Simulation summary

harmonic transition-state theory on RPBE//rev-vdW-DF2 run on surface step Mo(CO)5* → Mo(CO)4* + CO* on molybdenum/silicon-terminated tetragonal MoSi2(110) (remark: a pose with a barely broken bond is lower; the barrier may be far too high, as the path may not begin at the reactant's lowest pose; no saddle, as the path falls straight to the products) finished: base-10 logarithm of the forward reaction rate constant in s⁻¹ at 200 °C = 13.0, base-10 logarithm of the forward reaction rate constant in s⁻¹ at 300 °C = 13.1, base-10 logarithm of the forward reaction rate constant in s⁻¹ at 400 °C = 13.1
BEEF-vdW on rev-vdW-DF2 geometries run on unmodified platinum (111), ordered monolayer of the phosphonic acid C11H25O4P (R-PO(OH)2 → RPO3H* + ½ H2, R = 11-hydroxyundecyl), 4.28 molecules per nm², 2 per cell (remark: not checked against measurements) finished: per-molecule reaction energy ΔE_r (from the uncoated surface and gaseous reactant, ΔE_r < 0 favorable) = -1.10 eV, bare-surface work function Φ_0 = 5.92 eV
r2SCAN-D4/SMD//B3LYP-D4 with 12 explicit outer waters run on formation of dissolved [Ba(C2O4)(H2O)8] from [Ba(H2O)9]²⁺ and C2O4²⁻ in water with release of H2O, ligand, in any protonation state: oxalate (remark: the same calculation in ωB97M-V/SMD missed its lab check; the method's mean absolute error on like measurements is 2.9 log units) finished: log K for binding at 25 °C = 2.6
r2SCAN run on V at the coincidence interface of Cu(111) with Si-terminated 3C-SiC(111), one solute atom per 0.72 nm², matched at 13:9 surface cells, rotated by 13.9°, SiC strained by -1.4% and -1.4% (remark: not checked against measurements; an idealized interface, with no sites tried inside the SiC; the conductor would break within itself first) finished: E_seg^FS, solute from a bulk substitutional site in Cu to the Cu fracture surface (negative = binding) = -0.02 eV